Relaxed structures from a DFT study of these cases:
- the reaction O(surface) + 2 HBr(g) → 2 Br(surface) + H2O(g) on a rearranged form of bare β-Ga2O3(010), after replacing 0.7 O per nm² by 2 Br each
- the reaction O(surface) + Br2(g) → 2 Br(surface) + 1/2 O2(g) on a rearranged form of bare β-Ga2O3(010), after replacing 0.7 O per nm² by 2 Br each
- the reaction O(surface) + 2 HBr(g) → 2 Br(surface) + H2O(g) on a rearranged form of bare β-Ga2O3(010), after replacing 2.9 O per nm² by 2 Br each
- the reaction O(surface) + Br2(g) → 2 Br(surface) + 1/2 O2(g) on a rearranged form of bare β-Ga2O3(010), after replacing 2.9 O per nm² by 2 Br each
- the removal of one surface atom as GaBr3(g) on a rearranged form of bare β-Ga2O3(010), after replacing 2.9 O per nm² by 2 Br each
- the reaction O(surface) + 2 HBr(g) → 2 Br(surface) + H2O(g) on a rearranged form of bare β-Ga2O3(010), after replacing 5.1 O per nm² by 2 Br each
- the reaction O(surface) + Br2(g) → 2 Br(surface) + 1/2 O2(g) on a rearranged form of bare β-Ga2O3(010), after replacing 5.1 O per nm² by 2 Br each
- the removal of one surface atom as GaBr3(g) on a rearranged form of bare β-Ga2O3(010), after replacing 5.1 O per nm² by 2 Br each

They can include metastable forms and reference structures, such as a clean host or a free molecule. Learned potentials proposed many of the starting structures, and made any amorphous part.

The surface at one coverage (Br2Ga48O71), relaxed in r2SCAN+rVV10 with the first 40 atoms held:
121
Lattice="11.595 0 0 -2.9132 11.8541 0 0 0 27" pbc="T T F"
O 1.456 0.069 2.014
O 7.253 0.069 2.014
O 1.499 3.641 2.036
O 7.296 3.641 2.036
O 4.134 3.983 2
O 9.931 3.983 2
O -1.263 7.878 2.001
O 4.535 7.878 2.001
O 1.372 8.219 2.036
O 7.17 8.219 2.036
O 1.416 11.791 2.014
O 7.213 11.791 2.014
Ga 1.415 1.8 2.404
Ga 7.213 1.8 2.404
Ga -0.049 4.481 2.366
Ga 5.748 4.481 2.366
Ga 2.92 7.38 2.366
Ga 8.718 7.38 2.366
Ga 1.456 10.06 2.404
Ga 7.253 10.06 2.404
Ga 4.34 0.983 3.488
Ga 10.137 0.983 3.488
Ga 3.006 4.064 3.47
Ga 8.803 4.064 3.47
Ga -0.135 7.796 3.471
Ga 5.663 7.796 3.471
Ga -1.469 10.877 3.488
Ga 4.329 10.877 3.488
O 0.099 5.854 3.574
O 5.896 5.854 3.574
O 2.772 6.006 3.574
O 8.57 6.006 3.574
O 0.068 2.008 3.723
O 5.866 2.008 3.723
O 2.818 2.07 3.684
O 8.616 2.07 3.684
O 0.053 9.79 3.684
O 5.85 9.79 3.684
O 2.803 9.852 3.722
O 8.6 9.852 3.722
O 4.452 7.775 5.047
O 4.308 0.004 5.084
O 10.117 0.019 5.106
O 1.581 3.904 5.112
O 7.357 3.907 5.135
O 4.133 4.143 5.145
O 9.97 4.112 5.061
O -1.336 7.759 5.069
O 1.276 7.952 5.115
O 7.081 7.965 5.147
O -1.42 11.846 5.104
O 4.361 11.822 5.123
Ga 1.367 1.929 5.189
Ga 0.017 4.903 5.175
Ga 5.789 4.909 5.196
Ga 2.83 6.917 5.204
Ga 8.638 6.913 5.209
Ga 1.518 9.939 5.166
Ga 7.327 9.964 5.184
Ga 7.175 1.898 5.262
Ga 5.582 7.827 6.542
Ga 4.36 1.056 6.586
Ga 10.151 1.1 6.618
O 2.817 2.082 6.623
O 8.619 2.095 6.556
Ga 8.818 4.004 6.581
Ga -0.189 7.782 6.59
O 0.065 9.772 6.576
O 2.769 9.839 6.636
O 5.91 9.789 6.625
Ga -1.478 10.836 6.642
O 0.171 1.941 6.672
O 5.922 1.97 6.701
Ga 2.995 4.105 6.745
O 0.039 5.897 6.699
O 5.864 5.951 6.714
O 8.561 9.873 6.662
Ga 4.32 10.825 6.671
O 8.621 5.929 6.76
O 2.857 6.032 6.807
Ga 1.452 9.936 7.978
Ga 7.301 9.978 8.046
O 1.382 11.804 8.043
O 10.173 0.039 8.131
Ga 1.484 1.931 8.066
O 1.539 3.81 8.1
O 10.069 3.849 8.115
O -1.367 7.961 8.131
O 4.491 8.07 8.122
O 4.252 3.998 8.225
Ga 0.051 4.855 8.245
O 1.286 8.05 8.174
O -1.459 11.841 8.184
O 4.301 11.83 8.202
O 7.298 3.811 8.261
Ga 5.827 4.959 8.279
Ga 8.724 6.908 8.338
Ga 2.895 7.083 8.344
O 7.26 8.066 8.395
Ga 6.7 1.86 8.467
Ga 8.714 0.063 9.278
Ga 0.032 11.792 9.331
Ga 8.793 3.71 9.472
O 8.358 1.851 9.64
O 0.023 5.998 9.638
Ga -0.119 8.086 9.598
Ga 5.726 8.107 9.568
O 0.436 10.004 9.625
O 6.193 10.081 9.609
O 2.577 1.719 9.68
O 8.728 5.69 9.742
O 5.707 6.127 9.682
O 5.471 1.872 9.765
Ga 4.045 2.939 9.859
O 2.788 6.62 10.043
Ga 4.182 5.782 10.764
Ga -1.378 6.066 10.841
O -1.107 7.815 11.12
O 4.014 4.095 11.242
Br 9.963 3.883 11.789
Br 5.093 7.933 11.914

The surface at one coverage (Br8Ga48O68), relaxed in r2SCAN+rVV10 with the first 40 atoms held:
124
Lattice="11.595 0 0 -2.9132 11.8541 0 0 0 27" pbc="T T F"
O 1.456 0.069 2.014
O 7.253 0.069 2.014
O 1.499 3.641 2.036
O 7.296 3.641 2.036
O 4.134 3.983 2
O 9.931 3.983 2
O -1.263 7.878 2.001
O 4.535 7.878 2.001
O 1.372 8.219 2.036
O 7.17 8.219 2.036
O 1.416 11.791 2.014
O 7.213 11.791 2.014
Ga 1.415 1.8 2.404
Ga 7.213 1.8 2.404
Ga -0.049 4.481 2.366
Ga 5.748 4.481 2.366
Ga 2.92 7.38 2.366
Ga 8.718 7.38 2.366
Ga 1.456 10.06 2.404
Ga 7.253 10.06 2.404
Ga 4.34 0.983 3.488
Ga 10.137 0.983 3.488
Ga 3.006 4.064 3.47
Ga 8.803 4.064 3.47
Ga -0.135 7.796 3.471
Ga 5.663 7.796 3.471
Ga -1.469 10.877 3.488
Ga 4.329 10.877 3.488
O 0.099 5.854 3.574
O 5.896 5.854 3.574
O 2.772 6.006 3.574
O 8.57 6.006 3.574
O 0.068 2.008 3.723
O 5.866 2.008 3.723
O 2.818 2.07 3.684
O 8.616 2.07 3.684
O 0.053 9.79 3.684
O 5.85 9.79 3.684
O 2.803 9.852 3.722
O 8.6 9.852 3.722
O 4.308 0.039 5.14
O 10.097 0.038 5.126
O 1.569 3.885 5.104
O 7.361 3.88 5.124
O 4.165 4.104 5.073
O 9.979 4.068 5.059
O -1.31 7.792 5.06
O 4.504 7.756 5.074
O 1.307 7.98 5.123
O 7.099 7.975 5.104
O -1.428 11.823 5.127
O 4.36 11.822 5.14
Ga 1.351 1.888 5.183
Ga 7.129 1.883 5.197
Ga 0.012 4.897 5.167
Ga 5.8 4.91 5.199
Ga 2.868 6.95 5.199
Ga 8.656 6.963 5.167
Ga 1.539 9.977 5.197
Ga 7.317 9.973 5.183
O 2.791 2.083 6.59
O 8.568 2.085 6.606
Ga 2.986 4.081 6.592
Ga 8.803 4.052 6.557
Ga -0.134 7.808 6.557
Ga 5.682 7.779 6.593
O 0.101 9.776 6.605
O 5.877 9.777 6.589
Ga 4.322 1.014 6.733
Ga 10.128 1.034 6.698
O 5.915 1.926 6.707
O 0.116 1.955 6.663
O 0.005 5.916 6.675
O 5.877 5.894 6.729
O 8.662 5.943 6.675
O 2.79 5.966 6.728
O 2.753 9.934 6.707
O 8.553 9.906 6.662
Ga -1.46 10.827 6.7
Ga 4.347 10.846 6.733
Ga 1.421 1.904 8.021
Ga 7.247 9.956 8.02
Ga 7.206 1.875 8.067
O 1.503 3.862 8.111
O 10.022 3.921 8.13
O 4.221 4.05 8.09
O 4.445 7.811 8.088
O -1.357 7.94 8.128
O 7.164 7.999 8.109
Ga 1.461 9.984 8.066
O 10.11 0.014 8.218
O 7.265 3.887 8.191
Ga -0.013 4.903 8.218
Ga 8.679 6.957 8.217
O 1.399 7.973 8.188
O -1.439 11.846 8.221
O 4.266 0.022 8.286
O 4.405 11.839 8.286
Ga 5.773 5.006 8.369
Ga 2.893 6.855 8.368
O 2.512 1.958 9.502
O 8.364 1.984 9.509
Ga 8.724 3.82 9.489
Ga -0.059 8.041 9.488
O 0.3 9.876 9.507
O 6.155 9.904 9.501
Ga 8.778 0.024 9.616
Ga 3.159 3.706 9.616
O 8.673 5.785 9.637
O -0.009 6.077 9.637
Ga 5.503 8.158 9.616
Ga -0.102 11.84 9.617
O 2.733 5.647 9.812
O 5.931 6.218 9.812
Ga 1.272 5.81 10.958
Ga 7.392 6.052 10.958
Br 4.949 3.357 11.109
Br 3.708 8.518 11.099
Br 9.236 0.135 11.874
Br -0.502 11.733 11.886
Br 1.131 3.802 12.013
Br 8.252 4.077 11.994
Br 0.412 7.784 11.994
Br 7.529 8.059 12.016

The surface at one coverage (Br14Ga48O65), relaxed in r2SCAN+rVV10 with the first 40 atoms held:
127
Lattice="11.595 0 0 -2.9132 11.8541 0 0 0 27" pbc="T T F"
O 1.456 0.069 2.014
O 7.253 0.069 2.014
O 1.499 3.641 2.036
O 7.296 3.641 2.036
O 4.134 3.983 2
O 9.931 3.983 2
O -1.263 7.878 2.001
O 4.535 7.878 2.001
O 1.372 8.219 2.036
O 7.17 8.219 2.036
O 1.416 11.791 2.014
O 7.213 11.791 2.014
Ga 1.415 1.8 2.404
Ga 7.213 1.8 2.404
Ga -0.049 4.481 2.366
Ga 5.748 4.481 2.366
Ga 2.92 7.38 2.366
Ga 8.718 7.38 2.366
Ga 1.456 10.06 2.404
Ga 7.253 10.06 2.404
Ga 4.34 0.983 3.488
Ga 10.137 0.983 3.488
Ga 3.006 4.064 3.47
Ga 8.803 4.064 3.47
Ga -0.135 7.796 3.471
Ga 5.663 7.796 3.471
Ga -1.469 10.877 3.488
Ga 4.329 10.877 3.488
O 0.099 5.854 3.574
O 5.896 5.854 3.574
O 2.772 6.006 3.574
O 8.57 6.006 3.574
O 0.068 2.008 3.723
O 5.866 2.008 3.723
O 2.818 2.07 3.684
O 8.616 2.07 3.684
O 0.053 9.79 3.684
O 5.85 9.79 3.684
O 2.803 9.852 3.722
O 8.6 9.852 3.722
O -1.33 7.801 5.03
O 4.328 0.023 5.114
O 10.07 0.04 5.134
O 1.569 3.85 5.103
O 7.362 3.914 5.112
O 4.134 4.11 5.127
O 9.962 4.082 5.071
O 4.508 7.741 5.133
O 1.304 7.953 5.077
O 7.099 7.99 5.064
O -1.449 11.841 5.104
O 4.369 11.833 5.134
Ga 1.333 1.893 5.229
Ga 7.162 1.906 5.202
Ga 0.021 4.863 5.152
Ga 5.777 4.898 5.205
Ga 2.863 6.917 5.237
Ga 8.659 6.956 5.159
Ga 1.532 9.955 5.162
Ga 7.306 9.998 5.181
Ga -0.169 7.774 6.509
Ga 5.811 7.793 6.536
O 0.032 9.818 6.504
O 2.805 2.005 6.631
O 5.935 2.015 6.649
O 8.582 2.104 6.641
Ga 8.802 4.102 6.584
O 0.039 5.881 6.643
O 8.516 9.925 6.644
Ga 4.386 1.042 6.656
Ga 10.113 1.026 6.711
O 0.137 1.861 6.737
Ga 2.983 3.997 6.699
O 8.584 6.002 6.691
O 5.836 9.789 6.696
O 2.764 9.862 6.65
Ga -1.504 10.86 6.665
Ga 4.301 10.866 6.716
O 2.814 5.92 6.789
O 5.745 5.905 6.763
O 1.222 8.063 7.907
Ga 1.339 9.93 7.923
O 1.549 3.777 8.024
O 7.029 7.989 7.99
Ga 7.163 2.041 8.146
O 7.396 4.01 8.091
O -1.372 7.846 8.068
Ga 7.324 9.906 8.099
Ga 1.47 1.873 8.19
O 4.234 3.91 8.229
O 10.023 4.106 8.154
Ga 0.081 4.842 8.211
Ga 8.584 7.05 8.237
O -1.491 11.78 8.245
O 1.506 11.766 8.159
O 7.037 11.806 8.248
O 7.194 0.051 8.256
Ga 5.764 4.912 8.317
Ga 2.3 6.644 8.4
Br 4.148 7.762 9.219
O 0.754 6.144 9.373
Ga -0.117 7.952 9.429
O 0.243 9.816 9.45
Ga 5.773 0.141 9.476
O 2.844 1.548 9.524
O 5.744 1.968 9.509
O 8.476 2.208 9.517
Ga 8.767 4.052 9.549
Ga 4.108 2.832 9.834
O 8.773 6 9.753
Ga -0.49 11.527 9.831
Ga 9.621 0.823 9.878
Br 8.351 9.558 10.185
Br -0.012 2.103 10.308
Br 5.962 5.159 10.635
Br 2.596 4.426 11.062
Br 2.725 10.573 11.209
Ga 8.864 6.44 11.555
Br -0.604 7.623 11.788
Br 6.067 11.688 11.811
Br 9.315 4.13 12.032
Br -0.943 11.466 12.069
Br 4.829 2.117 12.495
Br 7.492 7.407 13.051
Ga 3.293 3.703 13.328
Br 1.414 2.872 14.304
Br 4.323 5.485 14.304
